Computed values

r2SCAN+rVV10 predicts that Bi3Te2Se2 [C2/m] has an a-axis plasma frequency of 3.99 eV, a b-axis plasma frequency of 3.51 eV, a c-axis plasma energy ħω_p of 3.79 eV and a largest principal plasma frequency of 5.13 eV.

r2SCAN gives Ni₅MgAs₂ [I4/mmm] a ΔH_f of -0.1 eV/atom.